Calculated properties

[HSE06 (partly with r2SCAN force constants) + T-matrix and Boltzmann transport] wurtzite AlN in P63mc, P on the N site, q = +1, S = 1/2, no electron-phonon scattering, defect density 1e20 cm⁻³, orientational average (remark: the same calculation in r2SCAN missed its lab check on dopants that give free carriers; the defect's scattering is probably a little low; leaves out scattering by the defect's spin or reorientation): lattice contribution to thermal conductivity at 300 K including boundary scattering with Lb = 20 nm = 25.7 W/m-K, lattice contribution to thermal conductivity at 300 K including boundary scattering with Lb = 100 nm = 48.4 W/m-K, lattice contribution to thermal conductivity at 300 K including boundary scattering with Lb = 1000 nm = 76.1 W/m-K
[PBEsol (partly with r2SCAN force constants) + T-matrix and Boltzmann transport] zinc-blende AlP in F-43m, C on the P site, charge state -1, free-carrier scattering neglected (remark: the same calculation in r2SCAN missed its lab check on dopants that give free carriers; the defect's scattering is probably a little low): lattice thermal conductivity at 300 K for a defect concentration of 1 × 10¹⁷ cm⁻³ = 82.6 W/m-K, phonon thermal conductivity at 300 K and a defect density of 1 × 10¹⁸ cm⁻³ = 82.2 W/m-K, phonon thermal conductivity at 300 K and a defect density of 1 × 10¹⁹ cm⁻³ = 78.7 W/m-K, lattice contribution to the thermal conductivity at 300 K with 1 × 10²⁰ defects per cm³ = 60.2 W/m-K, lattice thermal conductivity at 300 K for a defect concentration of 1 × 10²¹ cm⁻³ = 29.9 W/m-K
[HSE06 (partly with r2SCAN force constants) + T-matrix and Boltzmann transport] β-Si3N4 in P63/m, As on Si's site, charge +1, no free-carrier scattering, 1e20 defects/cm³, averaged over directions (remark: the same calculation in r2SCAN missed its lab check on dopants that give free carriers; this method makes the pure crystal's conductivity far too high): κ_lat at 300 K with the defects modeled as pure mass disorder = 120 W/m-K
[PBEsol (partly with r2SCAN force constants) + T-matrix and Boltzmann transport] wurtzite ZnO, Cu in an interstitial position, defects of charge +1 at 1 × 10²⁰ cm⁻³, no scattering by free electrons or holes (remark: the same calculation in r2SCAN missed its lab check on dopants that give free carriers; the defect's scattering is probably a little low): in-plane (⊥ c) lattice thermal conductivity at 300 K = 25.2 W/m-K, κph(300 K) along c = 28.4 W/m-K